First-principles data

Within r²SCAN+rVV10, the non-polar Pbcn phase of HfO2 with 3.12% of the cations replaced by Sc and 3.12% by V (stress-free, Hf30ScVO64 SQS supercell, one configuration) (remark: not checked against measurements) is found to have a total energy difference with respect to the polar Pca2_1 polymorph of 48.0 meV per formula unit.
Within r2SCAN, an ordered alloy with Te on 1 of 16 Si sites in Si (Fd-3m) (neutral Si15Te cell of symmetry R3m, in tension along [111], other stresses relaxed) (remark: the cell distorts with no load, and only one orientation of that was followed; a metastable form, as the cell has a lower one with no load; on a k-mesh that may miss the band edges) is found to have a theoretical HOMO–LUMO gap under 12.5% tensile strain (zero if the dopant introduces carriers) of 0.00 eV, a theoretical HOMO–LUMO gap under 15% tensile strain (zero if the dopant introduces carriers) of 0.00 eV, a theoretical HOMO–LUMO gap under 16.2% tensile strain (zero if the dopant introduces carriers) of 0.00 eV, a theoretical HOMO–LUMO gap under 16.9% tensile strain (zero if the dopant introduces carriers) of 0.00 eV, a theoretical HOMO–LUMO gap under 17.2% tensile strain (zero if the dopant introduces carriers) of 0.00 eV and a theoretical HOMO–LUMO gap under 17.5% tensile strain (zero if the dopant introduces carriers) of 0.00 eV.
gaseous C2H4 (name: ethylene) was studied in binary-encounter-Bethe (BEB) theory on G0W0 levels//ωB97X-D3(BJ) (remark: not checked against measurements), where its electron-impact TICS at 12 eV equals 0.173 Å², its electron-impact TICS at 15 eV equals 0.668 Å², its electron-impact TICS at 20 eV equals 1.86 Å², its electron-impact TICS at 30 eV equals 3.72 Å², its electron-impact TICS at 50 eV equals 5.21 Å² and its electron-impact TICS at 70 eV equals 5.50 Å².
An O atom (bonded to 3 In at 2.11 Å) in amorphous In2O3 (pristine structure from quench run 6) was studied in r²SCAN with semicore states (remark: such values missed their lab check; a learned potential made the glass), where its NQCC C_Q for ¹⁷O equals 5.95 MHz.
3-atom Zn cluster on the clean buckled-dimer Ge(100)-p(2×2) surface (unreacted with the surface) was studied in PBEsol (remark: the same calculation in r2SCAN+rVV10 missed its lab check; may include a change of the surface itself), where its energy difference between heaped or upright and flat-lying structures (former minus latter) equals 0.72 eV.
Within r2SCAN, cleavage along the (111) plane of aluminum antimonide (F-43m, No. 216) (interlayer spacing 2.67 Å at the cut, Al termination on one face and Sb on the other) is found to have a maximum atomic moment m_max at a rigid cleavage opening of 1.9 Å of 0.20 μ_B, a maximum atomic moment m_max at a rigid cleavage opening of 2.6 Å of 0.23 μ_B and a maximum atomic moment m_max at a rigid cleavage opening of 3.6 Å of 0.23 μ_B.
interstitial H near the interface of HfO2 on GaAs(110) (0.2 Å into the GaAs from interface 2, the lower (110) face of GaAs against HfO2, bonded to 1 O at charge +1, bonded to 2 Hf at charge -1) was studied in TASK (remark: one site in one model; shallow levels aren't counted; its depth differs with its charge), where its stable defect charge at EF − EV = 0, with EV that of GaAs equals 1 e and its thermodynamically stable charge state at EF = E_CBM in GaAs equals -1 e.
Within HSE06, Mg on Si's site next to Si on N's site in beta-Si3N4 (P63/m) (charge 0, spin 1/2, on the N site with 3 Si at a mean 1.73 Å, about Cs symmetry, nucleus: Si with 3 N at 1.87 to 1.99 Å, part of the defect, 4.6 Å from the atom with the most spin) (remark: the isotropic part lacks core polarization) is found to have an eigenvalue of A(²⁹Si) closest to zero of 0.06 MHz, a ²⁹Si principal hyperfine coupling constant (intermediate in magnitude) of -0.35 MHz and a largest-magnitude principal component of A(²⁹Si) of -0.48 MHz.